{"compound": "Rh2Cu2Zn3", "space_group": "R-3m", "method": "HSE06 hybrid DFT", "average DOS within approximately ±0.4 eV of the Fermi level [states/eV per atom]": 0.337, "polycrystalline shear modulus in the Voigt-Reuss-Hill approximation [GPa]": 44.03, "Young's modulus (Voigt–Reuss–Hill average) [GPa]": 120.0, "elastic constant C11 [GPa]": 252.3, "elastic constant C12 [GPa]": 108.0, "elastic constant C13 [GPa]": 88.77}